Simulation summary

[DFT (PBEsol)] Fe3Al [I4/mmm], no spin: a = 3.991 Å, lattice constant c = 10.76 Å, crystal density = 7.537 g/cm^3, ⟨dNN⟩ = 2.367 Å [experimental value: Fe3Al (Fm-3m): density = 6.72 g/cm³]
[DFT (r2SCAN)] MnCaSb2 [P4/nmm, no. 129], -1.5% biaxial strain in the (001) plane: a = 4.271 Å, lattice constant c = 11.24 Å, crystal density = 5.482 g/cm^3, ⟨dNN⟩ = 2.951 Å, shortest Sb nearest-neighbour distance = 2.745 Å, first-shell Sb bond distance (max.) = 3.294 Å [experimental value: unstrained MnCaSb2 (SrZnSb2 type, Pnma): density = 5.43 g/cm³ (single crystal, X-ray density, X-ray diffraction)]